Simulation summary

With hybrid DFT (HSE06), we obtain for W replacing Si (WSi) in 3C-SiC in F-43m (3C polytype, charge +1, spin 1/2, about D2d symmetry, nucleus: Si with 4 C at 1.88 to 1.89 Å, 4.36 Å from the atom with the most spin, mean of 4 alike) (remark: the isotropic part lacks core polarization) an isotropic ²⁹Si hyperfine coupling a of -1.36 MHz and an axial ²⁹Si hyperfine coupling b (A∥ = a + 2b) of -0.20 MHz. Calculations on the Hf–Hf complex (HfSi–HfSi) in low quartz (SiO2) (charge +1, spin 1/2, about C1 symmetry, nucleus: Si with 4 O at 1.60 to 1.61 Å, 3.29 Å from the atom with the most spin) with PBEsol on HSE06 geometries (remark: the isotropic part lacks core polarization) yield an isotropic ²⁹Si hyperfine coupling a of 2.40 MHz and an axial ²⁹Si hyperfine coupling b (A∥ = a + 2b) of -0.36 MHz. Calculations on Se on N's site in beta-Si3N4 in P63/m (charge +2, spin 1/2, on the N site with 3 Si at a mean 1.73 Å, about C3h symmetry, nucleus: Si with 3 N at 1.68 to 1.69 Å and 1 Se at 2.25 Å, 2.25 Å from the atom with the most spin, mean of 3 alike) with DD-PBE0 on HSE06 geometries (remark: the isotropic part lacks core polarization) yield an isotropic ²⁹Si hyperfine coupling a of 9.16 MHz and an axial ²⁹Si hyperfine coupling b (A∥ = a + 2b) of 0.46 MHz. With r²SCAN on HSE06 geometries, we obtain for the Se–Sn complex (SeSi–SnSi) in diamond cubic Si (charge +1, spin 1/2, about C3v symmetry, nucleus: Si with 3 Si at 2.34 Å and 1 Se at 2.51 Å, with the most spin, mean of 3 alike) (remark: probably depends on the cell's size; the isotropic part lacks core polarization) an isotropic ²⁹Si hyperfine coupling a of -36.3 MHz and an axial ²⁹Si hyperfine coupling b (A∥ = a + 2b) of -14.3 MHz. Calculations on the Si–Cu complex (Si_Hf–Cu_i) in m-HfO2 (charge +2, spin 1/2, about C1 symmetry, nucleus: Si with 5 O at 1.65 to 1.84 Å and 1 Cu at 2.52 Å, part of the defect, 2.52 Å from the atom with the most spin) with hybrid DFT (HSE06) (remark: the isotropic part lacks core polarization) yield an isotropic ²⁹Si hyperfine coupling a of 6.49 MHz and an axial ²⁹Si hyperfine coupling b (A∥ = a + 2b) of -0.57 MHz. Calculations on the B–F complex (B_Ge–F_i) in zincblende SiGe (an ordered alloy, charge -1, spin 1/2, about Cs symmetry, nucleus: Si with 4 Ge at 2.36 to 2.41 Å, 2.36 Å from the atom with the most spin, mean of 2 alike) with DD-PBE0 on HSE06 geometries (remark: this charge is never the stable one; probably depends on the cell's size; the isotropic part lacks core polarization) yield an isotropic ²⁹Si hyperfine coupling a of -73.6 MHz and an axial ²⁹Si hyperfine coupling b (A∥ = a + 2b) of -2.89 MHz. With PBEsol on HSE06 geometries, we obtain for Sc replacing Si (ScSi) in sinoite (Si2N2O) (charge +1, spin 1, about C1 symmetry, nucleus: Si with 1 O at 1.61 Å and 3 N at 1.71 to 1.75 Å, 1.75 Å from the atom with the most spin) (remark: the isotropic part lacks core polarization) an isotropic ²⁹Si hyperfine coupling a of 10.6 MHz and an axial ²⁹Si hyperfine coupling b (A∥ = a + 2b) of -0.07 MHz. Calculations on P on Si's site next to a vacancy of Zr in ZrSiO4 in I41/amd (charge 0, spin 1/2, about C1 symmetry, nucleus: Si with 4 O at 1.63 Å, 3.46 Å from the atom with the most spin) with PBEsol on HSE06 geometries (remark: this charge is never the stable one; the isotropic part lacks core polarization) yield an isotropic ²⁹Si hyperfine coupling a of 1.68 MHz and an axial ²⁹Si hyperfine coupling b (A∥ = a + 2b) of -0.29 MHz. Calculations on the Si–Ti complex (SiHf–TiHf) in HfSiO4 in I4_1/amd (charge +1, spin 1/2, about C1 symmetry, nucleus: Si with 5 O at 1.72 to 1.85 Å and 1 Si at 2.53 Å, part of the defect, 3.05 Å from the atom with the most spin) with DD-PBE0 on HSE06 geometries (remark: the isotropic part lacks core polarization) yield an isotropic ²⁹Si hyperfine coupling a of 1.75 MHz and an axial ²⁹Si hyperfine coupling b (A∥ = a + 2b) of -0.43 MHz. Calculations on the Si–Ta complex (SiHf–TaHf) in HfZrO4 in Pc (polar orthorhombic phase, Hf and Zr in alternate (001) planes, charge 0, spin 1/2, about C1 symmetry, nucleus: Si with 4 O at 1.64 to 1.69 Å, part of the defect, 4.16 Å from the atom with the most spin) with DD-PBE0 on HSE06 geometries (remark: this charge is never the stable one; the isotropic part lacks core polarization) yield an isotropic ²⁹Si hyperfine coupling a of -0.04 MHz and an axial ²⁹Si hyperfine coupling b (A∥ = a + 2b) of -0.20 MHz.